Calculated properties

According to r2SCAN, CrPt2Cd (P4/mmm) (+2.4% uniaxial strain along [110], other dimensions held) has a mean nearest-neighbour distance of 2.730 Å, a shortest bond length from Pt to its first coordination sphere of 2.679 Å and a maximum first-shell bond length around platinum of 2.944 Å.
According to r2SCAN, bct In (+3% uniaxial strain along [001], other dimensions held) has a mean nearest-neighbour distance of 3.242 Å, a shortest bond length from In to its first coordination sphere of 3.242 Å and a maximum first-shell bond length around indium of 3.452 Å.
At the r2SCAN+rVV10 level, Au3InSn2 (P4mm) (on the lattice of Co3InSn2) shows a mean nearest-neighbour distance of 2.759 Å and an average distance from the Au site to its first coordination shell of 2.769 Å.
At the r2SCAN level, Mn3Cr5Fe3Si5 (R3m) (+3% biaxial strain in the (0001) plane, other dimensions held) (remark: doubtful) shows a mean nearest-neighbour distance of 2.449 Å, a shortest bond length from Si to its first coordination sphere of 2.375 Å and a maximum first-shell bond length around silicon of 2.997 Å.